DFT results

Task: estimate the r2SCAN result for InAl$_4$P$_4$As (#82) (at the lattice parameters of GaAl$_4$P$_4$As).
Answer: G$_{VRH}$ 47.05 GPa, E$_{VRH}$ 122.1 GPa, C11 152.7 GPa, C12 68.06 GPa and C13 80.04 GPa

Q: What does SevenNet-0 (machine-learned potential) give for CaPb$_2$S$_3$ (#164) (at the lattice parameters of CaSn$_2$S$_3$)?
A: The G$_{VRH}$ is 28.09 GPa, the E$_{VRH}$ is 73.42 GPa, the C11 is 97.27 GPa, the C12 is 38.72 GPa, the C13 is 52.21 GPa and the C33 is 89.42 GPa.

Q: What does MACE-MPA-0 (machine-learned potential) give for Au$_3$Cd$_2$AsO$_6$ (#12)?
A: The G$_{VRH}$ is 26.57 GPa, the E$_{VRH}$ is 73.54 GPa, the VRH Poisson's ratio is 0.384, the polycrystalline longitudinal elastic wave velocity v$_l$ is 3.924 km/s, the speed of sound (shear waves, polycrystal) is 1.703 km/s and the elastic-constant Debye temperature T$_D$ is 232.7 K.

Task: estimate the PET-OMat-S (machine-learned potential) result for TiPtAg2 (P21/m).
Answer: G$_{VRH}$ 47.28 GPa, E$_{VRH}$ 125.7 GPa, VRH Poisson's ratio 0.329, polycrystalline longitudinal elastic wave velocity v$_l$ 4.038 km/s, speed of sound (shear waves, polycrystal) 2.037 km/s and elastic-constant Debye temperature T$_D$ 266.0 K